Crystal  Symmetry  Case  Functional  n-type carrier mobility at 600 K computed with AMSET [cm2/V·s]  Electron mobility μ_e at 600 K along the second-highest-mobility axis (AMSET) [cm2/V·s]  Relative contribution of polar optical phonons to electron scattering in the pure crystal at 600 K [%]  Electron POP scattering rate at 600 K (undoped crystal) [per ps]  AMSET carrier mobility at an n-type doping level of 10¹⁹ cm⁻³ and T = 600 K [cm2/V·s]  n-type electrical conductivity from AMSET at a carrier density of 10¹⁹ cm⁻³ and T = 600 K [S/cm]
ZnHgGeTe4  I-4, no. 82  temperature: 600, bands: hse06, carriers: electrons, doping: 19  AMSET without the carriers' screening of phonons (r2SCAN's bands fitted to HSE06's, with spin-orbit coupling)  17  21  95  136.1  15  25